Calculated properties

Al5W2 (P4/mbm) by HSE → calculated band gap 0.00 eV
MoVTi2C4 (R3m) by r²SCAN → lattice constant a 3.028 Å, lattice constant c 29.78 Å, density 6.123 g/cm³, mean distance to the nearest neighbour 2.134 Å, shortest distance between two atoms 2.097 Å
Pd3S (Cmcm), Mo substituting for Pd (10-fold site), 1 in 24 by optB88-vdW (remark: doubtful: it includes the strain energy of another functional's geometry) → substitution energy 0.35 eV
Ta4Mo3 (R3m), (11-20) surface, 4.5 Å film by r²SCAN → density of states within about 0.2 eV of the Fermi level 1.211 states/eV per atom
NiMnSrGe2 (I-4m2), (100) facet, t_film = 8.3 Å by HSE (remark: doubtful: it includes the strain energy of another functional's geometry) → surface energy 1.09 J/m²
RbCsHOCl (Cm), (010) facet, t_film = 12.9 Å by PBEsol+D3(BJ) → electron affinity 1.42 eV
Hg2Cd3S4Se (I-4m2) by HSE → volume 26.3 Å³ per atom
Sc2NbB6 (P6/mmm), C substituting for B, 16.7% C by r2SCAN+rVV10 (remark: doubtful: the average over energy may be far from the value at the Fermi level itself, and can even change the other way) → density of states within about 0.4 eV of the Fermi level 0.128 states/eV per atom
Cr2W3 (P4/mmm), (001) facet, t_film = 7.6 Å by HSEsol (remark: doubtful: it includes the strain energy of another functional's geometry) → surface energy 4.71 J/m²
SmB2C2 (P4/mbm) by PBEsol+SOC → net moment 1.11 μB per atom
AlB2-type vanadium diboride, neutral vacant B site, 24-atom simulation cell, B-rich chemical potentials by r²SCAN → defect formation energy 0.88 eV
W4TaN5 (Cm) by HISS+SOC → density of states within about 0.4 eV of the Fermi level 0.390 states/eV per atom
BiYSe (P4/nmm) by sX-LDA (remark: doubtful: the k-mesh, or the interpolation on it, may be too coarse) → density of states within about 0.4 eV of the Fermi level 0.102 states/eV per atom
AlGa3NP3 (Cm) by r²SCAN → volume 18.1 Å³ per atom
L12 PtFe3 (Pm-3m), (311) facet, t_film = 4.4 Å by r2SCAN+rVV10 (remark: doubtful: it includes the strain energy of another functional's geometry) → surface energy 2.52 J/m²
NiPt5Ge3 (Amm2) by r²SCAN → lattice constant a 3.576 Å, lattice constant b 11.52 Å, lattice constant c 6.523 Å, density 15.47 g/cm³, mean distance to the nearest neighbour 2.449 Å, shortest distance between two atoms 2.385 Å